DFT results

At the r2SCAN on HSE06 geometries level, the Ga-Mn pair (Ga_Si–Mn_i) in diamond cubic elemental silicon [Fd-3m] (charge +1, spin 5/2, about C3v symmetry, nucleus: Si with 4 Si at 2.35 to 2.36 Å, 4.48 Å from the atom with the most spin, mean of 6 alike) shows a spin density integrated over the atom's Voronoi cell of 0.008 electrons.

At the r2SCAN level, a Zn atom (bonded to 5 O at 2.01 to 2.19 Å) in amorphous InZnO_x (In/Zn = 5/1) (quenched structure 5, no defects) (remark: such values missed their lab check; a learned potential made the glass) shows a zinc-67 quadrupolar coupling C_Q of -9.0 MHz and a quadrupole asymmetry parameter η of 0.49.

At the optB88-vdW//rev-vdW-DF2 level, an adlayer of Cp on Mo/Si-terminated tetragonal MoSi2(110) (1.61 nm² surface supercell) (remark: not checked against measurements; the surface itself rearranges; a forced packing, past saturation) shows a mean reaction energy per adsorbate for forming the adlayer from CH4(g) and H2(g), at 5.6 nm⁻² of 6.10 eV.

At the r2SCAN+rVV10 level, the reaction Si-C + CH3OH → Si-OCH3 + H-C of one molecule with one Si-C bond in SiBCN (amorphous, 8 at% H, model formula Si28B24N54C8H10) (scission of a representative 1.9 Å bond, with 3 N and 1 C around the attacked silicon and 2 B and 2 Si around the leaving carbon, whose other bonds lie 99°, 107° and 119° from it) (remark: not checked against measurements; the glass is a bond-switching model; other bonds change too; this glass's gap and easiest reactions may be those of defects) shows an energy of the pre-reaction complex relative to the gas-phase molecule and the bare glass of -1.14 eV.